NbCr6Sn5Ge (space group P-6m2) | PBEsol | calculated band gap 0.00 eV